Simulation summary

PBEsol predicts that Nb<sub>2</sub>Mn<sub>3</sub>Rh [P6<sub>3</sub>/mmc] has an average DOS within approximately ±0.4 eV of the Fermi level of 1.102 states/eV per atom.
vdW-DF2 gives ScNi2 [Fd-3m] (remark: doubtful: the average over energy may be far from the value at the Fermi level itself, and can even change the other way) an average DOS within approximately ±0.4 eV of the Fermi level of 0.802 states/eV per atom.
LDA predicts that Ag<sub>2</sub>Cu<sub>5</sub>Al<sub>5</sub> [P3m1] has an average DOS within approximately ±0.4 eV of the Fermi level of 0.318 states/eV per atom.
HISS gives Ru<sub>2</sub>Ni<sub>3</sub>CuAl<sub>6</sub> [P4mm] an average DOS within approximately ±0.4 eV of the Fermi level of 0.227 states/eV per atom.
PBEsol gives NiMn<sub>2</sub>Te<sub>4</sub> [I4<sub>1</sub>/amd] an average DOS within approximately ±0.4 eV of the Fermi level of 0.647 states/eV per atom, an electron spin polarization in an energy window around E<sub>F</sub> of -22.05 % and a largest local spin magnetic moment μ<sub>spin</sub> of 2.738 Bohr magnetons.
r²SCAN+SOC predicts that Ta<sub>10</sub>Nb<sub>3</sub> [P-1] has an average DOS within approximately ±0.4 eV of the Fermi level of 1.302 states/eV per atom.
r²SCAN-L gives a bismuth dopant on a silicon site (next to 2 Co and 2 Ni) in Co<sub>3</sub>NiSi<sub>8</sub> [P4/mmm] (1/32 substitution) an average DOS within approximately ±0.4 eV of the Fermi level of 0.274 states/eV per atom.
LDA predicts that rutile RuO<sub>2</sub> has an average DOS within approximately ±0.4 eV of the Fermi level of 0.665 states/eV per atom.
HLE17 predicts that HfTi<sub>2</sub>Si<sub>2</sub> [P4/mbm] has an average DOS within approximately ±0.4 eV of the Fermi level of 0.787 states/eV per atom.
PBEsol predicts that the neutral tungsten vacancy in Nb<sub>6</sub>WAl [Pm-3] (32 atoms per supercell) has an average DOS within approximately ±0.4 eV of the Fermi level of 0.962 states/eV per atom.
PBEsol gives mitrofanovite Pt<sub>3</sub>Te<sub>4</sub> an average DOS within approximately ±0.4 eV of the Fermi level of 0.333 states/eV per atom.
optB88-vdW predicts that an indium dopant on a tin site (site 2 of 4) in Au<sub>5</sub>GaSn<sub>4</sub> [P1] (1/12 substitution) has an average DOS within approximately ±0.4 eV of the Fermi level of 0.394 states/eV per atom.
HSE06 gives a neutral native lanthanum interstitial in La<sub>8</sub>As<sub>5</sub>S<sub>3</sub> [R-3m] (32 atoms per supercell) an average DOS within approximately ±0.4 eV of the Fermi level of 0.325 states/eV per atom.
r2SCAN gives an antimony dopant on a bismuth site in BaPd<sub>4</sub>Bi<sub>2</sub> [P4<sub>2</sub>/mnm] (1/8 substitution) an average DOS within approximately ±0.4 eV of the Fermi level of 0.530 states/eV per atom.
r2SCAN gives a neutral Mg-on-Al antisite (4-fold site) in BaMgAl2Si [Imm2] (25-atom cell) an average DOS within approximately ±0.4 eV of the Fermi level of 0.265 states/eV per atom.
PBEsol predicts that B2 ScPd has an average DOS within approximately ±0.4 eV of the Fermi level of 0.710 states/eV per atom.
r2SCAN gives Au<sub>2</sub>Zn<sub>3</sub>Sn<sub>2</sub> [P6<sub>3</sub>/mmc] an average DOS within approximately ±0.4 eV of the Fermi level of 0.309 states/eV per atom.
r2SCAN predicts that ordered Ta<sub>5</sub>Ge<sub>2.5</sub>Si<sub>0.5</sub> [I422] has an average DOS within approximately ±0.4 eV of the Fermi level of 0.369 states/eV per atom.
PBEsol predicts that CdCuBi<sub>4</sub>S<sub>8</sub> [C2/m] has an average DOS within approximately ±0.4 eV of the Fermi level of 0.314 states/eV per atom.
r2SCAN predicts that a strontium dopant on a lanthanum site in LaCoC [P4<sub>2</sub>/mmc] (1/8 substitution) (remark: doubtful: the k-mesh, or the interpolation on it, may be too coarse) has an average DOS within approximately ±0.4 eV of the Fermi level of 0.715 states/eV per atom.
r2SCAN predicts that Al<sub>3</sub>Sb<sub>2</sub>As [Cmcm] has an average DOS within approximately ±0.4 eV of the Fermi level of 0.280 states/eV per atom and an enthalpy of mixing ΔH<sub>mix</sub> from the P63/mmc end members AlAs and AlSb of 15.52 meV/atom.
PBEsol predicts that In substituting for Sb in Ca5Sb3 [P63/mcm] (1 in 12) has an average DOS within approximately ±0.4 eV of the Fermi level of 0.344 states/eV per atom.
HSE06 predicts that V<sub>4</sub>N [Pm-3m] has an average DOS within approximately ±0.4 eV of the Fermi level of 0.749 states/eV per atom, an elastic constant C<sub>11</sub> of 120.3 GPa, an elastic constant C<sub>12</sub> of 334.8 GPa and an elastic constant C<sub>44</sub> of -269.1 GPa.
r2SCAN gives Fe substituting for Cu in Ir2PtCuAl8 [P422] (1 in 4) (remark: doubtful: the cells may differ in a second way, such as a distortion that only some of them made, so their differences needn't come from the stated change) an average DOS within approximately ±0.4 eV of the Fermi level of 0.330 states/eV per atom.
r2SCAN gives a neutral In-on-Au antisite in Au4In [C2/m] (30-atom cell) an average DOS within approximately ±0.4 eV of the Fermi level of 0.252 states/eV per atom.
mBEEF gives a neutral B interstitial in Ca2PdZn7 [P-4m2] (30-atom cell) an average DOS within approximately ±0.4 eV of the Fermi level of 0.398 states/eV per atom.
HISS gives a tin dopant on a tantalum site (site 3 of 3) in HfTa<sub>5</sub>C<sub>6</sub> [C2/m] (1/15 substitution) (remark: doubtful) an average DOS within approximately ±0.4 eV of the Fermi level of 0.198 states/eV per atom.
PBEsol predicts that a vanadium dopant on a cobalt site in Heusler TaCo<sub>2</sub>Al (1/16 substitution) (remark: doubtful) has an average DOS within approximately ±0.4 eV of the Fermi level of 0.622 states/eV per atom, an electron spin polarization in an energy window around E<sub>F</sub> of 6.81 %, a total magnetic moment per cell of 11.59 Bohr magnetons and a largest local spin magnetic moment μ<sub>spin</sub> of 0.998 Bohr magnetons.
HSE06 gives a cadmium dopant on a gallium site (site 7 of 7) in Ti<sub>5</sub>Ga<sub>11</sub> [P4mm] (with 9.09% cadmium) an average DOS within approximately ±0.4 eV of the Fermi level of 0.307 states/eV per atom.
LDA gives an antimony dopant on a silicon site (site 3 of 5) in VCoNi<sub>3</sub>Si<sub>7</sub> [Amm2] (1/14 substitution) an average DOS within approximately ±0.4 eV of the Fermi level of 0.447 states/eV per atom.
LDA predicts that a palladium dopant on a ruthenium site (next to 3 Al, 1 Co, 7 Cu and 3 Ru) in Ru<sub>2</sub>CoCu<sub>4</sub>Al [R3m] (1/8 substitution) has an average DOS within approximately ±0.4 eV of the Fermi level of 0.784 states/eV per atom, an electron spin polarization in an energy window around E<sub>F</sub> of -16.83 %, a total magnetic moment per cell of 8.2 Bohr magnetons and a largest local spin magnetic moment μ<sub>spin</sub> of 1.532 Bohr magnetons.
PBEsol predicts that a phosphorus dopant on a vanadium site in VSe [P6<sub>3</sub>/mmc] (1/18 substitution) (remark: not the ground state) has an average DOS within approximately ±0.4 eV of the Fermi level of 0.951 states/eV per atom, an electron spin polarization in an energy window around E<sub>F</sub> of 42.21 %, a total magnetic moment per cell of 34.3 Bohr magnetons and a largest local spin magnetic moment μ<sub>spin</sub> of 1.901 Bohr magnetons.